Computed values

At the r²SCAN+D3(BJ) level, a bismuth-on-indium substitution (Bi(In)) in Sc₃InS (#166) (1 of 7 replaced) shows an energy of substitution of 0.38 eV.
At the PET-OMat-S (machine-learned potential) level, a scandium-on-titanium substitution (Sc(Ti)) in TiTa₂Nb₅C₄ (#156) (1 of 4 replaced) shows an energy of substitution of 0.63 eV.
According to PET-OMAD-S (machine-learned potential), a zinc-on-copper substitution (Zn(Cu)) in AgCu₂O₄ (#15) (1 of 8 replaced) has an energy of substitution of -0.67 eV.
According to GGA-PBEsol, a chlorine-on-sulfur substitution (Cl(S)) in TiS (#187) (1 of 27 replaced) has an energy of substitution of 1.38 eV.
According to r²SCAN+SOC, a gallium-on-aluminum substitution (Ga(Al)) in TiRuRhAl (#216) (1 of 8 replaced) has an energy of substitution of 0.61 eV.
According to GGA-PBEsol, Al substituting for Cu in Ca2CuO3 (Immm) (1 in 5) has an energy of substitution of -3.43 eV.
According to BEEF-vdW, W substituting for Ta in Ta3Mn (Pm-3n) (1 in 24) (remark: doubtful: it includes the strain energy of another functional's geometry) has an energy of substitution of -0.03 eV.
According to r²SCAN, Si substituting for O (next to 4 Ca) in Ca2Ta2O7 (Fd-3m) (1 in 28) has an energy of substitution of 10.60 eV.
At the AM05 level, a copper-on-silver substitution (Cu(Ag)) in LaRhAgGa₂ (#67) (1 of 6 replaced) (remark: doubtful: it includes the strain energy of another functional's geometry) shows an energy of substitution of -0.23 eV.
At the mBEEF level, an antimony-on-ruthenium substitution (Sb(Ru)) in CsCl-type RuAl (1 of 16 replaced) shows an energy of substitution of 1.32 eV.
At the r²SCAN+SOC level, a vanadium-on-tantalum substitution in TaW₂Mo₃ (#123) (1 of 4 replaced) (remark: doubtful: it includes the strain energy of another functional's geometry) shows an energy of substitution of 0.32 eV.
At the HSE level, Sn substituting for In (next to 2 Sb and 4 Se) in In2SbSe (P4/mmm) (1 in 16) (remark: doubtful) shows an energy of substitution of 0.23 eV.
According to GGA-PBEsol, an aluminum-on-silicon substitution (Al(Si)) in TiSi₂C₃ (#44) (1 of 10 replaced) (remark: doubtful: the cell isn't fully relaxed) has an energy of substitution of 1.58 eV.
At the r²SCAN+D4 level, an oxygen-on-nitrogen substitution (O(N)) in CsC₂N₂I₃ (#59) (1 of 8 replaced) shows an energy of substitution of -1.66 eV.
At the r²SCAN level, Ni substituting for Fe in RbFeS2 (Immm) (1 in 8) shows an energy of substitution of 1.16 eV.
At the PET-OMat-S (machine-learned potential) level, a palladium-on-gold substitution (Pd(Au)) (next to 11 Au, 1 Pt and 1 Sr) in SrPtAu₁₁ (#2) (1 of 22 replaced) shows an energy of substitution of -0.13 eV.
According to r²SCAN, a hafnium-on-scandium substitution (Hf(Sc)) in ScNiZn₄ (#51) (1 of 4 replaced) has an energy of substitution of 0.47 eV.
At the PET-OMat-S (machine-learned potential) level, an arsenic-on-phosphorus substitution (As(P)) (6-fold site) in HfCr₆P₄ (#187) (1 of 12 replaced) (remark: doubtful: it relaxed to a cell whose proportions differ from the given one's by over 8%) shows an energy of substitution of 1.07 eV.
At the PET-OMat-S (machine-learned potential) level, a silicon-on-carbon substitution (Si(C)) in Ti₃AlC (#63) (1 of 6 replaced) shows an energy of substitution of 2.41 eV.
According to SOGGA, a nitrogen-on-oxygen substitution (N(O)) (site 2 of 6) in LaTiNbO₆ (#5) (1 of 24 replaced) (remark: doubtful: it includes the strain energy of another functional's geometry) has an energy of substitution of 5.44 eV.
At the GGA-PBEsol level, a selenium-on-arsenic substitution (Se(As)) in Sr₄As₂Te (#141) (1 of 8 replaced) shows an energy of substitution of -1.02 eV.
At the optB88-vdW level, a sulfur-on-selenium substitution (S(Se)) in Pd₃Se₂ (#146) (1 of 14 replaced) (remark: doubtful: it includes the strain energy of another functional's geometry) shows an energy of substitution of -0.17 eV.
According to GGA-PBEsol, an aluminum-on-zinc substitution (Al(Zn)) in ordered Cd₀.₅Zn₀.₅Te (#160) (1 of 7 replaced) (remark: doubtful) has an energy of substitution of 0.76 eV.
At the HSE level, a fluorine-on-oxygen substitution (F(O)) (next to 2 Sn) in Ba₃ScSn₂O₉ (#164) (1 of 18 replaced) shows an energy of substitution of -3.87 eV.